formula & space group & system & method & remark & energy of substitution [eV] \\
\hline
Al$_{4}$CuCo$_{2}$Ru & C2/m, No. 12 & Mn at the Co position, 1 in 8 & PET-OMat-S (machine-learned potential) & - & 0.86 \\
wurtzite CdSe & P6$_{3}$mc, No. 186 & Hg at the Cd position, 1 in 18 & DFT-HSE06 & - & 0.93 \\
MoWCr$_{2}$C$_{4}$ & Pmm2, No. 25 & Mn at the Cr position (site 2 of 2), 1 in 8 & BEEF-vdW & doubtful: it includes the strain energy of another functional's geometry & 0.22 \\
Sc$_{3}$SiTe$_{2}$ & C2/m, No. 12 & Zn at the Si position, 1 in 6 & DFT-r2SCAN & - & 1.68 \\
CaIrInGa2Al & Pmma & Na substituting for Ca, 1 in 4 & DFT-r2SCAN & - & 1.34 \\
A15 V$_{3}$Ge & Pm$\bar{3}$n, No. 223 & Be at the Ge position, 1 in 8 & MACE-MPA-0 (machine-learned potential) & - & 0.89 \\
Zn$_{2}$CaO$_{3}$ & P3m1, No. 156 & Ga at the Zn position (site 2 of 2), 1 in 8 & DFT-r2SCAN & - & -0.04 \\
Ga$_{4}$InN$_{5}$ & Imm2, No. 44 & As at the N position (next to 2 Ga and 2 In), 1 in 15 & r2SCAN+D3(BJ)-ATM & doubtful: it includes the strain energy of another functional's geometry & 2.67 \\
RhTa$_{2}$C & R$\bar{3}$m, No. 166 & Mo at the Ta position, 1 in 14 & DFT-PBEsol & - & 0.90 \\
TiIrP & P31m & C substituting for P (9-fold site), 1 in 9 & DFT-r2SCAN & - & 2.79 \\
IrBa$_{2}$O$_{4}$ & I4/mmm, No. 139 & K at the Ba position, 1 in 10 & DFT-PBEsol & - & 2.58 \\
SnGe$_{11}$ & P$\bar{4}$m2, No. 115 & P at the Ge position (site 1 of 6), 1 in 44 & SevenNet-0 (machine-learned potential) & - & 0.00 \\
cubic SnO$_{2}$ & Pa$\bar{3}$, No. 205 & Rh at the Sn position, 1 in 16 & DFT-PBEsol & - & 3.42 \\
Sn$_{3}$O$_{4}$ & P2$_{1}$/c, No. 14 & Ir at the Sn position (6-fold site), 1 in 12 & DFT-HSE06 & doubtful: it includes the strain energy of another functional's geometry & 3.25 \\
TaHfSe$_{3}$Te & P3m1, No. 156 & As at the Te position, 1 in 4 & rVV10 & doubtful & 0.27 \\
Mg5YPt & Cmcm & Ca substituting for Mg (10-fold site), 1 in 30 & AM05 & doubtful: it includes the strain energy of another functional's geometry & 0.14 \\